* wurtzite gallium(III) nitride (P63mc), Mg atom occupying a Ga lattice site next to a Mg atom occupying a Ga lattice site, charge -1, spin 1/2, about Cs symmetry, nucleus: Ga with 4 N at 1.93 to 1.96 Å, 4.96 Å from the atom with the most spin, mean of 2 alike: PBEsol on HSE06 geometries (remark: the isotropic part lacks core polarization) gallium-69 contact hyperfine constant -10.4 MHz, ⁶⁹Ga anisotropic hyperfine parameter b (A∥ = a + 2b) 1.80 MHz